DFT results

* Hf(C$_{6}$H$_{5}$O$_{3}$)(OH)$_{5}$²⁻ ion in water solution, octahedral, singlet, ligand bound by 1 phenolic O; ligand, in any protonation state: maltolate: ωB97M-V/SMD//B3LYP-D4 with no outer waters IAO net charge q(Hf) 1.62 e, intrinsic atomic orbital charge on the maltolate ligand -0.64 e, mean IAO fragment charge per hydroxido ligand -0.60 e, partial charge on the most positive H atom from intrinsic atomic orbital analysis 0.378 e